DFT results

formula	space group	case	functional	BEEF-vdW ensemble uncertainty in the C adsorption energy [eV]	BEEF-vdW ensemble standard deviation of the CH3 adsorption energy [eV]	BEEF-vdW error estimate for the adsorption energy of C relative to that of CH3 [eV]
MgPd6Sb	P4/mmm	(201) surface	the study of adsorption in BEEF-vdW (on RPBE's structures)	0.44	0.18	0.41